| compound | symmetry | theory | result | experiment |
|---|---|---|---|---|
| cubic Co3RuSi8 | No. 221 | PBEsol | crystal density 5.321 g/cm3; avg. NN distance r_NN 2.320 Å; lattice constant a 5.393 Å; average distance d_avg from Co to the 8 nearest atoms 2.312 Å; average distance d_avg from Ru to the 8 nearest atoms 2.409 Å | - |
| hexagonal MoO3 | No. 191 | PBEsol | crystal density 4.019 g/cm3; avg. NN distance r_NN 1.895 Å; lattice constant a 7.375 Å; cell parameter along the c axis 3.789 Å; average distance d_avg from Mo to the 6 nearest atoms 1.896 Å | MoO3 (rhombic, Pnma): density 4.7 g/cm³ |
| TaVB4 | Immm | PBE | crystal density 8.825 g/cm3; avg. NN distance r_NN 1.963 Å; lattice constant a 3.054 Å; cell parameter along the b axis 5.286 Å; cell parameter along the c axis 6.413 Å; average distance d_avg from Ta to the 12 nearest atoms 2.387 Å | - |
| B4SbAs3 | P-43m | PBEsol | crystal density 5.516 g/cm3; avg. NN distance r_NN 2.108 Å; lattice constant a 4.896 Å; average distance d_avg from Sb to the 4 nearest atoms 2.201 Å; average distance d_avg from As to the 4 nearest atoms 2.094 Å | - |
| SnGeSi14 | R3 | PBEsol | crystal density 3.230 g/cm3; avg. NN distance r_NN 2.367 Å; lattice constant a 9.518 Å; cell parameter along the c axis 11.49 Å; average distance d_avg from Ge to the 4 nearest atoms 2.424 Å; average distance d_avg from Sn to the 4 nearest atoms 2.596 Å | - |
| ZrN | Immm | PBE | crystal density 7.200 g/cm3; avg. NN distance r_NN 2.297 Å; average distance d_avg from Zr to the 6 nearest atoms 2.298 Å | ZrN (rocksalt, Fm-3m): density 7.3 g/cm³ (X-ray density) |
| monoclinic Sb4Se3STe2 | No. 6 | PBE+D3(BJ) | crystal density 6.128 g/cm3; avg. NN distance r_NN 2.885 Å; lattice constant a 7.068 Å; cell parameter along the b axis 4.080 Å; cell parameter along the c axis 9.785 Å; cell angle beta (conventional cell) 103.8 degrees | - |
| monoclinic Mg5HgSTe2Se3 | No. 8 | PBEsol | crystal density 4.170 g/cm3; avg. NN distance r_NN 2.583 Å; lattice constant a 15.83 Å; cell parameter along the b axis 4.315 Å; cell parameter along the c axis 10.22 Å; cell angle beta (conventional cell) 105.2 degrees | - |
| tetragonal Ba4Zr2HfTiO12 | No. 107 | r2SCAN | crystal density 6.708 g/cm3; avg. NN distance r_NN 2.216 Å; lattice constant a 8.284 Å; cell parameter along the c axis 8.298 Å; average distance d_avg from Ti to the 5 nearest atoms 2.001 Å; average distance d_avg from Hf to the 5 nearest atoms 2.064 Å | - |
| cubic KRbWCl6 | No. 216 | r2SCAN | crystal density 3.606 g/cm3; avg. NN distance r_NN 2.620 Å; lattice constant a 9.865 Å; average distance d_avg from Rb to the 12 nearest atoms 3.489 Å; average distance d_avg from K to the 12 nearest atoms 3.489 Å | - |
| SrPbS2O6 | Pm | PBE | crystal density 5.005 g/cm3; avg. NN distance r_NN 1.769 Å; lattice constant a 4.513 Å; cell parameter along the b axis 5.374 Å; cell parameter along the c axis 6.507 Å; cell angle beta (conventional cell) 107.0 degrees | - |
| monoclinic Ge3Sn2SiN8 | No. 5 | PBE | crystal density 5.673 g/cm3; avg. NN distance r_NN 1.852 Å; lattice constant a 9.989 Å; cell parameter along the b axis 6.955 Å; cell parameter along the c axis 7.056 Å; cell angle beta (conventional cell) 134.7 degrees | - |